DFT results

reaction SiH₃N(CH₃)₂* → N(CH₃)₂* + SiH₃* on Si-terminated C54-TiSi₂(111) precovered with 8.8 Si per nm², slab area 1.36 × 10⁻¹⁴ cm² per cell; RPBE//rev-vdW-DF2; reverse activation energy relative to the separately adsorbed products: 1.15 eV; apparent activation barrier, referenced to the gas-phase reactant: 0.84 eV
cubic yttria [No. 206], Si-F pair (SiY–FO), charge -2, C1 symmetry, atom: the defect's Si, with 2 O as neighbours; r²SCAN (remark: the structure may be metastable in r2SCAN); on-site force constant along the stiffest axis (all other atoms fixed): 18.2 eV/Å²; intermediate principal value of the onsite force-constant tensor Φ_ii (all other atoms clamped): 15.6 eV/Å²; self-force constant along the softest principal axis with the rest of the lattice frozen: 5.58 eV/Å²
HfO2 [Pca21], Al on Hf's site next to N on O's site, charge -1, spin 1/2, on the O site with 3 Hf at a mean 2.10 Å, about C1 symmetry, nucleus: O with 3 Hf at 2.02 to 2.10 Å, 2.9 Å from the atom with the most spin; r2SCAN on HSE06 geometries (remark: the electron may be partly the host's own; in a test radical the isotropic part was over 25% off the all-electron value); ¹⁷O A_iso: -8.16 MHz; axial component of the ¹⁷O hyperfine tensor, (A∥ − A_iso)/2: -2.98 MHz
isolated Hf adatom at the B-type step (triangular microfacet) on Pt(111); transition-state theory on RPBE with PBEsol's prefactor (remark: the same calculation in r2SCAN+rVV10 missed its lab check on barriers; a lower route may have been missed; the adatom is metastable, as it's lower once it enters or rearranges the surface; the program warned about an electronic state; the prefactor is assumed, and may be tenfold off; only a scale, as the barrier is under 3 kT); k_ex,down per path (T = 25 °C): 2.2e+11 s⁻¹; k_ex,down per path (T = 100 °C): 3.4e+11 s⁻¹; k_ex,down per path (T = 250 °C): 5.9e+11 s⁻¹; k_ex,down per path (T = 400 °C): 7.9e+11 s⁻¹